Computed values

Calculations on a 2D form of monoclinic Br6Mn2Pb (C2/m, No. 12) (1-layer) with r²SCAN+rVV10 yield a net magnetic moment μ of 1.1 Bohr magnetons per atom.
With PBEsol, we obtain for the (110) surface of RhPtNiGa (F-43m) (4.2 Å film) a net magnetic moment μ of 0.3 Bohr magnetons per atom.
Calculations on the (001) surface of Mo2IrNiGe2 (P-4m2) (18.9 Å film) with r²SCAN+rVV10 yield a net magnetic moment μ of 0.3 Bohr magnetons per atom.
With r2SCAN, we obtain for tetragonal CaCo4LaP4(101) surface (P4/mmm, No. 123) (10.6 Å thick film) a net magnetic moment μ of 0.2 Bohr magnetons per atom.